corundum-type gallia, gadolinium substitutional on gallium; DD-RSH-CAM (remark: this charge state isn't settled); nearest-neighbour distance d$_{NN}$ of Gd (neighbour: O), charge +2: 2.08 Å; Gd dopant offset from the lattice site at q = +2: 0.55 Å